{"formula": "amorphous InGaZnO4", "case": "O atom (bonded to 1 In, 2 Ga and 1 Zn at 1.91 to 2.33 Å), defect-free, quenched sample 1", "xc": "HSE06 on r2SCAN geometries", "remark": "such values missed their lab check; a learned potential made the glass", "¹⁷O C_Q [MHz]": -3.08}